| Compound | Symmetry | Theory | Result |
|---|---|---|---|
| Au2GeMg4 | R-3m | r²SCAN | ε2 at 0.5 eV excluding the intraband (Drude) term 51; ε2 at 0.75 eV excluding the intraband (Drude) term 58; ε2 at 1 eV excluding the intraband (Drude) term 52; ε2 at 1.25 eV excluding the intraband (Drude) term 44; ε2 at 1.5 eV excluding the intraband (Drude) term 31; ε2 at 2 eV excluding the intraband (Drude) term 26 |
| Rh8Ru2V | C2/m | r²SCAN | ε2 at 0.5 eV excluding the intraband (Drude) term 285; ε2 at 0.75 eV excluding the intraband (Drude) term 167; ε2 at 1 eV excluding the intraband (Drude) term 100; ε2 at 1.25 eV excluding the intraband (Drude) term 76; ε2 at 1.5 eV excluding the intraband (Drude) term 65; ε2 at 2 eV excluding the intraband (Drude) term 42 |
| Al5HfPd6 | Immm | r²SCAN | ε2 at 0.5 eV excluding the intraband (Drude) term 84; ε2 at 0.75 eV excluding the intraband (Drude) term 45; ε2 at 1 eV excluding the intraband (Drude) term 32; ε2 at 1.25 eV excluding the intraband (Drude) term 19; ε2 at 1.5 eV excluding the intraband (Drude) term 17; ε2 at 2 eV excluding the intraband (Drude) term 14 |
| RhSi2SrZn | I-4m2 | r²SCAN | ε2 at 3 eV excluding the intraband (Drude) term 12; ε2 at 5 eV excluding the intraband (Drude) term 6.2 |